First-principles data

compound  symmetry  case  theory  remark  result
the reaction SiF2CH3* → CH3* + SiF2* on Si/Ti-terminated Ti5Si3(0001)  -  -  optB88-vdW//rev-vdW-DF2  not checked against measurements; the program warned about an electronic state  energy change of the surface reaction, each species adsorbed on its own -0.33 eV
the reaction CCCHC(C)O* → CCCHCC* + O* on Al/Cu-terminated θ-CuAl2(101)  -  -  harmonic transition-state theory on RPBE//rev-vdW-DF2  the surface itself rearranges; a much lower path may exist  log10 of the forward rate constant in s⁻¹ at 200 °C -1.7; log10 of the forward rate constant in s⁻¹ at 300 °C 0.9; log10 of the forward rate constant in s⁻¹ at 400 °C 2.8; log10 of the site-normalized backward rate constant in s⁻¹ at unit coverages, 300 °C -3.0
CpH adsorbed on Al-terminated NiAl(100)  -  -  RPBE//rev-vdW-DF2  the same calculation in rev-vdW-DF2 missed its lab check  adsorption energy ΔE_ads (exothermic negative) -1.60 eV; reaction energy of formation from gaseous CH4 and gaseous H2 4.90 eV
the gas-phase ion-pair formation e⁻ + SeMe(OSiMe3) → Se(OSiMe3)⁻ + CH3⁺ + e⁻  -  -  CCSD(T)//ωB97X-D3(BJ)  not checked against measurements  thermochemical threshold at 0 K 10.29 eV
8-formula-unit perovskite SrZrO3 cell containing 2 H in interstitial positions and 1 vacant Sr site  -  lowest arrangement found, stress-free, space group Pm, pseudocubic axes a ≤ b ≤ c  PBEsol on r2SCAN+rVV10 geometries  this method missed its lab check  clamped-ion permittivity ε∞,a 4.58; ε∞ along b 4.59; cc component of the high-frequency dielectric tensor ε∞ 4.38
one Sc interstitial in FSG (SiOF) with 7% F  -  charge +2, mean over cells' lowest sites  r2SCAN  this method missed its lab check; the glass is a bond-switching model  nearest-neighbor distance of Sc 2.21 angstrom
otherwise clean GaAs(111)A-2×2  -  reaction C2H5* + H* → C2H6(g) (recombinative desorption) at two bonded surface atoms (Ga-C2H5 and As-H), 1.66 nm² cell  ωB97M-V//r2SCAN+rVV10  not checked against measurements  reaction energy to the separated products -0.38 eV; energy of reaction to the adsorbed products (desorption not included) -0.65 eV; desorption energy of the gaseous product 0.28 eV
β-Si3N4(10-10) with 4.5 NH2 and 4.5 NH per nm²  -  etch step (*N)3SiF + HF(g) → (*N)2SiF2 + *NH (HF breaking the Si-N back bond, with a neighbouring group of the surface as the proton's relay), 1.32 nm² cell  HSE06-D3(BJ)//r2SCAN+rVV10  not checked against measurements  adsorption energy of the pre-reaction complex (negative if exothermic) -0.91 eV; product energy relative to the separated reactants -0.25 eV; reaction energy from separated reactants to product at the most favorable site found -0.49 eV
zinc-blende SiGe  -  phosphorus on the germanium site neighboring an oxygen interstitial (P_Ge–O_i), an ordered alloy, charge +1, Cs symmetry, local vibrational mode: the 7th highest of 7, in a phonon gap  r2SCAN  its lab check passed, but had no case like this  vibrational frequency in the harmonic approximation 254 cm-1; ω_harm (¹⁶O→¹⁸O at defect O) 254 cm-1
rutile (TiO2)  -  molybdenum on the titanium site (Mo_Ti), charge +1, spin 1/2, about Cs symmetry, nucleus: Ti with 6 O at 1.91 to 2.02 Å, 2.99 Å from the atom with the most spin, mean of 2 alike  DD-PBE0 on HSE06 geometries  hardly checked against measurements for such a metal; its structure isn't quite that of the measured centre  isotropic hyperfine parameter a for ⁴⁷Ti -9.25 MHz; ⁴⁷Ti anisotropic hyperfine coupling b (A∥ = a + 2b) 0.23 MHz
clean (10-10) facet of AlN  -  ordered monolayer of the thiol C6H5F9S (R-SH → RS* + H*, R = 1H,1H,2H,2H-perfluorohexyl, H* on a surface anion), 3.24 molecules per nm², 1 per cell  rev-vdW-DF2  this kind of calculation missed its lab check; such changes were mostly too negative  coating-induced vacuum level shift without band bending 0.62 eV
hydroxylated m-HfO2(-111) with terminal and bridging OH coverages of 2.3 and 2.3 nm⁻²  -  C atom (in C12H30HfN3; bonded to 2 H, N, C and Hf) of the adsorbed product of the step O-H* + Hf(NEt2)4 → O-Hf(NEt2)3* + HNEt2, coverage 0.76 per nm²  HSE06 ΔSCF on r2SCAN+rVV10 geometries  not checked against measurements; the product may have lower forms  core-level C 1s binding-energy shift (relative to C bonded to 2 H, N and C in gaseous Hf(NEt2)4, a mean over 8 such atoms) 0.06 eV
near-interfacial O vacancy in the am-Al2O3/ZnO(11-20) heterostructure  -  0.5 Å into the ZnO from interface 1, total charge +2, reaction: H in the O vacancy + H on a nearby anion → the vacancy + H2  r2SCAN + transition-state theory with a kT/h prefactor  one path at one site in one model; the reactants have a lower arrangement; not checked against measurements  base-10 logarithm of the zero-point-corrected forward rate in s⁻¹ at 125 °C 2.9; base-10 logarithm of the zero-point-corrected forward rate in s⁻¹ at 400 °C 7.2
Cu  Fm-3m, #225  ordered alloy with Se substituting for 1 of 16 Cu atoms, neutral Cu15Se cell of symmetry Im-3m, in tension along [110], other stresses relaxed  r2SCAN  -  true axial stress σt under 1% tensile strain 1.13 GPa; true axial stress σt under 2.5% tensile strain 2.49 GPa; true axial stress σt under 5% tensile strain 3.80 GPa; true axial stress σt under 6.2% tensile strain 4.17 GPa; true axial stress σt under 7.5% tensile strain 4.28 GPa; true axial stress σt under 8.2% tensile strain 4.30 GPa
amorphous In-Ga-Zn oxide (In:Ga:Zn = 1:1:2)  -  Ga atom (bonded to 4 O; 2.70 Å from the defect) at an O vacancy (charge +2; the missing O was bonded to 1 In and 2 Ga; nearest metals Ga at 1.8 Å, In at 2.4 Å, Ga at 2.7 Å, Ga at 3.2 Å and In at 3.6 Å)  HSE06 on r2SCAN geometries  such values missed their lab check; a learned potential made the glass  quadrupole interaction constant C_Q of the ⁷¹Ga nucleus 20.8 MHz
Y-doped β-Ga2O3 (C2/m, 8.33% of Ga sites substituted, 3.2×10²¹ cm⁻³)  -  periodic array of neutral dopants, site beside 6 O, at the undoped r2SCAN lattice, no spin-orbit coupling  r2SCAN  not checked against measurements  rms electron–impurity matrix element times supercell volume at momentum transfer 0.87 Å⁻¹, 1.74 eV from the band edge 26 eV Å³
am-Ga2O3  -  O atom (bonded to 4 Ga at 1.89 to 2.30 Å), defect-free, quenched sample 7  LAK on r2SCAN geometries  such values missed their lab check; a learned potential made the glass  C_Q(¹⁷O) 2.72 MHz
otherwise H-covered 4H-SiC(0001)  -  reaction H(g) + Cl* → HCl(g) (abstraction by a radical) at a surface Si atom, a neighbouring Si bears H, 0.98 nm² cell  transition-state theory on rev-vdW-DF2//r2SCAN+rVV10  r2SCAN+rVV10 missed its lab check on barriers  lg(r/s⁻¹) per free surface site, gas → TS, 1 Torr, 1100 °C 4.5; lg(r/s⁻¹) per free surface site, gas → TS, 1 Torr, 1350 °C 4.7; lg(r/s⁻¹) per free surface site, gas → TS, 1 Torr, 1600 °C 4.9
stack of HfO2 (monoclinic, (010) orientation) between TiN(001) electrodes with its oxygen content raised by 7.5 atoms/nm²  -  N atom (bonded to 6 Ti at 2.09 to 2.24 Å; 2.9 Å from the defect's centre; 4.4 Å into the electrode from the electrode's other outer plane) at O on N's site (4.4 Å into the electrode from the electrode's outer plane) in a stack  r2SCAN ΔSCF  atoms' shifts narrowly missed their lab check; one small model of the interface  defect-induced shift in the N 1s binding energy of the same atom -0.12 eV
CdS  P63mc, #186  wurtzite structure, in tension along [2-1-10], other stresses relaxed  r2SCAN  -  energy relative to the unstrained structure at 20% tensile strain 107.0 meV per atom; energy relative to the unstrained structure at 20.6% tensile strain 111.6 meV per atom; energy relative to the unstrained structure at 21.2% tensile strain 116.1 meV per atom
reaction in which HF cleaves the Sn–N bond of SnF3-NHSn(OH)3, a model fragment of an oxidised tin nitride surface, in an aqueous medium  -  3 further explicit waters, etchant at 1 mol/L, a path on which the metal first binds the new group  r2SCAN-D4/SMD//B3LYP-D4  this method missed its lab check; includes the metal's uptake of water; the metal may hold too few waters; forms with a further bridge, which can be much lower, were left out  G(reactant complex) − G(separated reactants) at 25 °C -170.9 kJ mol⁻¹; Gibbs free energy of the first transition state (Sn-F bond formation and 2 H transfers) relative to the separated reactants at 25 °C -106.4 kJ mol⁻¹; ΔG(INT) relative to isolated reactants (bond unbroken, new metal-bound group other than H₂O, T = 25 °C) -209.3 kJ mol⁻¹; relative Gibbs energy of the post-reaction complex (25 °C, separated reactants as zero) -218.5 kJ mol⁻¹
intermediate in the aqueous oxidation of the Si-Ge bond of Si(OH)2F-GeH3 (a cluster model of SiGe) by peracetic acid  -  3 further explicit waters, etchant at 1 mol/L, multistep oxidation; at this point: adduct  B3LYP-D4/C-PCM  -  Si–Ge distance to the leaving group 2.413 angstrom
metal-insulator-metal stack (monoclinic HfO2(001), TaN(001) electrodes)  -  Hf atom (bonded to 4 O at 2.01 to 2.10 Å, 1 H at 2.29 Å and 1 N at 2.43 Å; bonded to the added H; 2.5 Å into the monoclinic HfO2(001) from the electrode's outer plane) at interstitial H (1.8 Å into the monoclinic HfO2(001) from the electrode's outer plane) in a stack  PBEsol ΔSCF on r2SCAN geometries  atoms' shifts narrowly missed their lab check; one small model of the interface; the stack has a lower, rebuilt form; a final state screened by an electron from the metal, up to 1 eV under the poorly screened one; the oxide's binding energies are probably too high  ΔEB(Hf 4f) relative to HfF4 vapor (solid referred to the Fermi level, vapor to the vacuum level) -7.89 eV
CH3CH(CH3)OH(ads) → CH3CH(CH3)O(ads) + H(ads) on Ru(0001) with 1.3 nm⁻² of preadsorbed hexafluoroacetylacetonate  -  1.59 nm² cell, hfac: hexafluoroacetylacetonate  optB88-vdW//rev-vdW-DF2  the same calculation in rev-vdW-DF2 missed its lab check on clean surfaces' barriers; the barrier may be too high, as the path starts above the reactants' lowest state  Ea from the adsorbed reactant 1.15 eV
normally bonded Si-Si pair near the interface between SiO2 and the (001) face of Si0.5Ge0.5 constrained to the Si in-plane lattice parameter  -  1.6 Å into the Si0.5Ge0.5 from interface 1  HISS  one site in one model; one charge is only metastable; the same calculation in HSE06 missed its lab check  ε(+1/0) − E_VBM, Si0.5Ge0.5 -1.30 eV
Li on Nb's site in amorphous Ni60Nb40  -  mean over sites  RPBE on r2SCAN geometries  not checked against measurements; a learned potential made the glass; only 2 sites gave a value  substitutional defect formation energy (bulk Li and bulk Nb reservoirs) 0.75 eV
Mo(CH3C(O)CHC(CH2)O)(acac) adsorbed on Mo(111)  -  acac: acetylacetonate  rev-vdW-DF2  this method missed its lab check  formation energy taking Mo(s), CH4(g), H2O(g) and H2(g) as the reference states 5.28 eV
α-In2Se3-prototype Al2Se3 bilayer (top layer fourfold side up, bottom layer fourfold side down) sliding from AbBcA BaCcB to AbBcA CbAaC  -  sites lettered from the bottom, anions in capitals  r2SCAN+rVV10  this method missed its lab check  domain wall width w_shear (FK model) 4.89 nm
NbB2  P6/mmm, #191  rhenium on the niobium site (Re_Nb)  PBEsol on r2SCAN geometries  not checked against measurements  defect formation energy of dissolved Re, chemical potentials fixed by bulk Re and bulk Nb 2.99 eV
metal-insulator-metal stack (monoclinic HfO2(001), Ti3AlC(001) electrodes)  -  Ti atom (bonded to 2 C at 2.02 Å, 1 O at 2.05 Å and 2 Al at 2.83 to 2.91 Å; bonded to the added O; 2.2 Å into the electrode from the electrode's other outer plane) at interstitial O (4.1 Å into the electrode from the electrode's outer plane) in a stack  LAK ΔSCF on r2SCAN geometries  atoms' shifts narrowly missed their lab check; one small model of the interface; the stack's own moments are left out  Ti 2p3/2 core-electron binding energy (CEBE) from the Fermi level, with one-line calibration to experiment 454.23 eV; Ti 2p BE shift vs. the mean BE inside the defect-free electrode 0.12 eV
CH3OH* dissociation into CH3* and OH* on O-precovered Ir(111) (9.7 O/nm²)  -  1.03 nm² cell  RPBE//rev-vdW-DF2  the barrier may be too high, as the path starts above the reactants' lowest state; the layer rearranges into a higher form than its reference, and a lower one may exist; the search may have missed a lower arrangement of the layer  transition-state energy relative to the gas-phase reactant 2.59 eV; TS energy shift, covered minus clean surface, gas-referenced 0.35 eV
cubic (B1) GaN with 18.8% Ca on the cation sublattice and 6.25% compensating vacancies on the N sublattice  -  stress-free, one quasi-random Ga39Ca9N45 cell  HSE06 on r2SCAN+rVV10 geometries  not checked against measurements  valence band top measured from that of the wurtzite phase, using anion alignment 0.24 eV; CBM offset from the wurtzite phase with alignment at the anions 0.79 eV